Within SCAN+rVV10, Pb2MgI6 (space group P-31m, no. 162) is found to have a hole mass (harmonic mean over directions) of 0.633 m_e.

Within DFT (r2SCAN), Sr3Al (space group P4/mmm, no. 123) is found to have a resistivity from phonons at 300 K (in the basal plane) of 37.42 μΩ cm, a resistivity from phonons at 300 K (along c) of 25.41 μΩ cm, an electron-phonon coupling constant λ of 0.329 and an electrons' mean free path at 300 K of 7.758 nm.

Within PET-OMat-S (machine-learned potential), Nb3WSn2 (space group Amm2, no. 38) (remark: without LO-TO splitting) is found to have a top optical phonon of 221 cm-1.

Within DFT (r2SCAN), Nb8Mn (space group I4/mmm, no. 139) is found to have a volume of 17.2 Å³/atom.